Simulation summary

amorphous indium-zinc oxide (1:3 In:Zn), O atom (bonded to 3 Zn; 3.81 Å from the defect) at interstitial H (charge -1; as H on metal; nearest metals Zn at 1.7 Å, In at 1.9 Å, Zn at 2.6 Å, Zn at 2.8 Å and Zn at 3.2 Å) | LAK on r2SCAN geometries (remark: such values missed their lab check; a learned potential made the glass; usually not the lowest form at this charge) | ¹⁷O C_Q -2.39 MHz